First-principles data

La3Rh4Si4 [I4/mmm], (001) surface by r2SCAN => specific surface energy 0.44 J/m^2
Ba₂AgAlSi₂ (001) [P-4m2, No. 115] by r2SCAN+rVV10 => specific surface energy 0.34 J/m^2